Simulation summary

r2SCAN on r2SCAN+rVV10 geometries predicts that a surface Cu atom (bonded to 2 H and 9 Cu; 0.1 Å above the adsorbate-free surface's top heavy atom) beside the adsorbed product of the step H2 → H* + H* (H2 dissociates at a bond to H) on adsorbate-free Cu (111) facet (surface concentration Γ = 1.14 nm⁻²) (remark: the product may have lower forms) has a ground-state partial charge on Cu from Bader analysis of 0.17 e and a Bader charge on core-ionised Cu, counting the hole's positive charge of 0.68 e.